Computed values

DFT-LDA run on Pb3SnSTe3 (P4/mmm), +1% biaxial strain in the (001) plane finished: average volume per atom = 30 Å3/atom
r2SCAN meta-GGA run on tetragonal AlGa₂P₃ (I4̄m2), cell parameters taken from Ga₂AlAs₃ finished: mean distance to the closest neighbouring atom = 2.454 Å, ⟨dNN⟩ (P site, 4-fold coordination) = 2.456 Å
DFT (PBEsol) run on rhombohedral neodymium oxide fluoride (R3̄m), -3% isotropic strain within the (0001) plane finished: out-of-plane strain ε⊥ for the (0001) orientation = 3.110 %
DFT (PBEsol) run on monoclinic Al₄CdO₇ (C2/c), uniaxial strain ε = +1.2% along [100] finished: calculated Eg^dir = 3.231 eV
DFT (PBEsol) run on orthorhombic Ni₃Pd₃Sn₂ (Pmm2) finished: average volume per atom = 14 Å3/atom
DFT (PBEsol) run on trigonal Cd₃HgS₃Se (P3m1) finished: θD from elastic constants = 190.8 K
DFT (PBEsol) run on chromium phosphorus tetrasulfide, 2D form, +1% in-plane biaxial strain finished: ionization potential (IP) = 5.7 eV
DFT (PBE) run on rhombohedral CdMgSe₂ (R3m) (remark: without LO-TO splitting) finished: top zone-centre optical mode = 270 cm-1
PBE+U run on K3MnF7 (P4/mbm) finished: heat of formation = -2.9 eV per atom
MACE-MPA-0 (machine-learned potential) run on rhombohedral C₅HfNb₃W (R3m), -0.5% isotropic strain within the (0001) plane finished: total energy per atom referenced to zero strain = 0.928 meV per atom, average of the two in-plane principal stresses (tension taken as positive) = -2.605 GPa
r2SCAN+rVV10 run on monoclinic Co₂FeTe₄ (C2/m), under 2.5 GPa (remark: doubtful) finished: average volume per atom = 20 Å3/atom
DFT (PBEsol) run on matlockite-type BaBrF (P4/nmm), uniaxial strain ε = -1.2% along [110] finished: total energy per atom referenced to zero strain = 0.681 meV per atom, uniaxial stress (tension positive) = -0.663 GPa
rev-vdW-DF2 run on rhombohedral lead(II) titanate (R3m) finished: heat of formation = -2.5 eV per atom; vs experiment: PbTiO3 (P4mm): formation enthalpy -1195 kJ/mol (298 K)
DFT (PBEsol) run on Mg10AlAs (Amm2), -2.4% uniaxial strain along [010] finished: density of states N(E) averaged over approximately EF ± 0.4 eV = 0.403 states/eV per atom, total energy per atom referenced to zero strain = 2.660 meV per atom, uniaxial stress (tension positive) = -1.667 GPa
PBE+D3(BJ) run on rhombohedral In₂SeTe (R3m) finished: length of lattice vector a = 4.171 Å, c lattice constant = 25.30 Å, volumetric mass density = 5.700 g/cm^3, mean distance to the closest neighbouring atom = 2.747 Å
DFT (PBEsol) run on orthorhombic GeO₈SnTi₂ (Cmm2) finished: directionally averaged hole effective mass (harmonic mean) = 1.626 mₑ, polycrystalline shear modulus in the Voigt-Reuss-Hill approximation = 107.1 GPa, Young's modulus E in the Hill approximation = 276.8 GPa, polycrystalline Poisson's ratio ν (Hill average) = 0.293, polycrystalline P-wave velocity = 8.210 km s⁻¹
PBE+D3(BJ) run on monoclinic MoS₃SeW (Cm) finished: heat of formation = -0.9 eV per atom
MS2 run on hexagonal N₂TaV (P6̄m2) (remark: doubtful) finished: density of states N(E) averaged over approximately EF ± 0.2 eV = 0.063 states/eV per atom
DFT (PBE) run on tetragonal HfO₆PbSr₂ (P4/mmm) (remark: doubtful) finished: directionally averaged hole effective mass (harmonic mean) = 0.583 mₑ
PBE+D3 run on α-trigermanium tetranitride (remark: doubtful) finished: directionally averaged hole effective mass (harmonic mean) = 1.381 mₑ
SevenNet-0+D3(BJ) (machine-learned potential) run on tetragonal LaNOZn (P4/nmm) (remark: doubtful: the cell is unstable against strain in DFT) finished: elastic tensor component C44 = 0.70 GPa, polycrystalline Poisson's ratio ν (Hill average) = 0.404
DFT (PBEsol) run on rhombohedral Hf₂N₅Ti₃ (R3̄m), uniaxial strain ε = +2.4% along [0001] finished: average volume per atom = 10 Å3/atom
DFT (PBEsol) run on orthorhombic AgOSY (Pmm2) (remark: without LO-TO splitting) finished: top zone-centre optical mode = 385 cm-1
GFN1-xTB (tight binding) run on monoclinic AlGa₂InP₄ (Pm), +1.5% isotropic strain within the (010) plane finished: average volume per atom = 23 Å3/atom
HSE06@PBE run on trigonal HfS₄Zr (P3̄m1), uniaxial strain ε = -1.5% along [11̄00] finished: calculated VBM–CBM gap = 1.6 eV
r2SCAN meta-GGA run on GeIn3SbS7 (P3m1) finished: average electron effective mass = 0.48 mₑ
PET-OMAD-S (machine-learned potential) run on Ga2AlNAs2 (P3m1), -0.75% biaxial strain in the (0001) plane finished: average volume per atom = 18 Å3/atom
DFT-LDA run on rutile-type iridium(IV) oxide, uniaxial strain ε = -2% along [001] finished: density of states N(E) averaged over approximately EF ± 0.2 eV = 0.447 states/eV per atom, total energy per atom referenced to zero strain = 6.879 meV per atom, uniaxial stress (tension positive) = -10.92 GPa
PET-OMat-S+D3(BJ) (machine-learned potential) run on TiSiC2 (P63mc) finished: average volume per atom = 12 Å3/atom
DFT (PBEsol) run on cubic CaCrNbO₆Pb (F4̄3m), cell parameters taken from SrPbCrNbO₆ finished: net spin moment = 0.3 μB per atom
PET-OMat-S (machine-learned potential) run on tetragonal MgTe₃ (P4̄2₁m) finished: average volume per atom = 35 Å3/atom
DFT-LDA run on GeS2 (P42/nmc), -4.5% biaxial strain in the (001) plane, other dimensions held finished: calculated Eg^dir = 1.412 eV